Computed values

Y$_{4}$Mg$_{3}$Bi in R-3m by r2SCAN meta-GGA -> Bader volume averaged over Y sites 22.5 Å^3, Bader volume averaged over Mg sites 28.2 Å^3, Bader volume averaged over Bi sites 45.3 Å^3
Ni4Zn3Si in P4/mmm by r2SCAN meta-GGA -> spectral reflectance R(λ) at 450 nm 37 %, spectral reflectance R(λ) at 550 nm 54 %, spectral reflectance R(λ) at 633 nm 60 %, spectral reflectance R(λ) at 650 nm 61 %
CsAgBiBr$_{5}$ in C2/c by r²SCAN+rVV10 -> principal component of the electric field gradient at the bismuth site 14.5 ×10²¹ V/m², asymmetry parameter of the electric field gradient at Bi 0.18, magnitude of e²qQ/h at the Bi site 148 MHz, highest ν$_{NQR}$(Bi) 24.7 MHz
HfGeSe in P4/nmm by r2SCAN meta-GGA -> principal component of the electric field gradient at the hafnium site -6.44 ×10²¹ V/m², asymmetry parameter of the electric field gradient at Hf 0.00, magnitude of e²qQ/h at the Hf site 525 MHz, highest ν$_{NQR}$(Hf) 113 MHz, principal component of the electric field gradient at the germanium site -14.5 ×10²¹ V/m², asymmetry parameter of the electric field gradient at Ge 0.00
C8H10Cl3PTi in P-1 by r²SCAN+rVV10 -> energy separation between the two highest valence bands 0.00 eV
Sr$_{6}$NbO$_{8}$ in Fm-3m by r2SCAN meta-GGA -> principal component of the electric field gradient at the strontium site 8.78 ×10²¹ V/m², asymmetry parameter of the electric field gradient at Sr 0.56, magnitude of e²qQ/h at the Sr site 64.7 MHz, highest ν$_{NQR}$(Sr) 10.5 MHz, principal component of the electric field gradient at the niobium site 4.44 ×10²¹ V/m², asymmetry parameter of the electric field gradient at Nb 0.01
PdPt$_{14}$Sb in Cmmm by r2SCAN meta-GGA -> ħω_p (intraband, unscreened) 6.61 eV, lowest unscreened intraband plasma energy over electric-field directions 5.85 eV, lowest plasmon frequency 22.33 eV, localized surface plasmon resonance quality factor −ε$_{1}$/ε$_{2}$ at 633 nm 1.0, total solar absorptance of an opaque surface 22 %, T$_{vis}$ of a 10 nm film 22 %
La$_{2}$Rh$_{4}$PtB$_{4}$ in Fmmm by r2SCAN meta-GGA -> lanthanum 5d density of states at the Fermi energy per eV per lanthanum atom 0.68, lanthanum 4f density of states at the Fermi energy per eV per lanthanum atom 0.089, rhodium 4d density of states at the Fermi energy per eV per rhodium atom 0.38, platinum 5d density of states at the Fermi energy per eV per platinum atom 0.52, boron 2p density of states at the Fermi energy per eV per boron atom 0.17
Sr2Pd6InSb in C2/m by r2SCAN meta-GGA -> average partial charge on strontium by Bader partitioning 1.46 e, average partial charge on palladium by Bader partitioning -0.57 e, average partial charge on indium by Bader partitioning 0.36 e, average partial charge on antimony by Bader partitioning 0.11 e
Ag$_{2}$Zn$_{3}$Al$_{4}$ in P3m1 by r2SCAN meta-GGA -> imaginary part of the interband dielectric function at 0.5 eV 262, imaginary part of the interband dielectric function at 0.75 eV 193, imaginary part of the interband dielectric function at 1 eV 108, imaginary part of the interband dielectric function at 1.25 eV 79, imaginary part of the interband dielectric function at 1.5 eV 47, imaginary part of the interband dielectric function at 2 eV 18
La$_{2}$RhSn$_{6}$ in Amm2 by r2SCAN meta-GGA -> imaginary part of the interband dielectric function at 0.5 eV 57, imaginary part of the interband dielectric function at 0.75 eV 46, imaginary part of the interband dielectric function at 1 eV 32, imaginary part of the interband dielectric function at 1.25 eV 23, imaginary part of the interband dielectric function at 1.5 eV 18, imaginary part of the interband dielectric function at 2 eV 19
TlMnAs$_{3}$S$_{6}$ in P31c by r2SCAN meta-GGA -> Mn spin moment magnitude (with SOC) 4.34 Bohr magnetons
NaPdBr4 in P21/c by r²SCAN+rVV10 -> shortest Pd–Br bond length 2.48 Å, shortest Na–Br bond length 2.90 Å
Mn$_{2}$Co$_{2}$NiPtAl$_{2}$ in P-4m2 by r2SCAN meta-GGA -> CIE L* 75, CIELAB a* (+ red, − green) -4, b* 4, CIELAB chroma C* 6
Pb$_{4}$(BO$_{3}$)$_{2}$(SO$_{4}$) in P2$_{1}$/c by r²SCAN shifted to the HSE06 gap -> threshold energy for direct absorption of 1 per micrometer 4.51 eV, calculated absorption onset energy minus bandgap 0.30 eV, threshold energy for direct absorption of 10 per micrometer 5.02 eV, 589 nm absorption coefficient due to k-conserving transitions 0.00 per μm, ideal PCE at 0.5 μm absorber thickness (direct transitions only) 0.0 %
YPdP in P2$_{1}$/m by r2SCAN meta-GGA -> yttrium 4d density of states at the Fermi energy per eV per yttrium atom 0.15, palladium 4d density of states at the Fermi energy per eV per palladium atom 0.089, phosphorus 3p density of states at the Fermi energy per eV per phosphorus atom 0.072